Calculations on the etch step (*O)3Si(OH) + HF(g) + HF(g) → (*O)3SiF + HF(g) + H2O(g) (HF replacing OH, with a second HF as the proton's relay) on a-SiO2 (1.4 free OH nm⁻²) (Si site, reactant r(Si-O) = 1.62, 1.64, 1.64, 1.66 Å, rupture of the 1.62 Å bond, A_cell = 1.45 nm²) with transition-state theory on rev-vdW-DF2//r2SCAN+rVV10 (remark: r2SCAN+rVV10 missed its lab check on barriers; one patch of a glass that a learned potential made; one site of one small amorphous model; other bonds change too; the surface is metastable, as it has a lower form) yield a log10 of the rate constant in s⁻¹ for reaction from the adsorbed state at 25 °C of -2.5, a log10 of the rate constant in s⁻¹ for reaction from the adsorbed state at 250 °C of 3.5 and a log10 of the rate constant in s⁻¹ for reaction from the adsorbed state at 600 °C of 6.6.